Computed values

ZnHfN2 in P-4m2 (temperature: 300) was studied in Boltzmann equation in PET-MAD, on a structure that the potential relaxed and DFT didn't, where its orientationally averaged κph at room temperature from the BTE with MLIP force constants equals 42.14 W/m-K, its κL along the highest-κL direction (BTE, MLIP, 300 K) equals 48.67 W/m-K, its lowest principal lattice thermal conductivity (LTC) at room temperature from a phonon BTE calculation with a machine learning potential (MLP) equals 29.09 W/m-K, its κL,max/κL,min at room temperature (MLIP, BTE) equals 1.67, its average lattice thermal conductivity without isotope scattering at room temperature from the Boltzmann transport equation with a machine-learned interatomic potential equals 45.37 W/m-K and its mean frequency-normalised phonon linewidth at room temperature from MLIP-based Boltzmann transport equals 0.56 %. K2NiO2 in Immm (temperature: 300) was studied in Boltzmann equation in PET-MAD, on a structure that the potential relaxed and DFT didn't, where its orientationally averaged κph at room temperature from the BTE with MLIP force constants equals 6.58 W/m-K, its κL along the highest-κL direction (BTE, MLIP, 300 K) equals 15.02 W/m-K, its lowest principal lattice thermal conductivity (LTC) at room temperature from a phonon BTE calculation with a machine learning potential (MLP) equals 1.73 W/m-K, its κL,max/κL,min at room temperature (MLIP, BTE) equals 8.67, its average lattice thermal conductivity without isotope scattering at room temperature from the Boltzmann transport equation with a machine-learned interatomic potential equals 6.68 W/m-K and its mean frequency-normalised phonon linewidth at room temperature from MLIP-based Boltzmann transport equals 2.86 %.